## Au₃Ag₄Ni₂In₃ in P3m1
HSE06 results
density of states within about 0.4 eV of the Fermi level: 0.325 states/eV per atom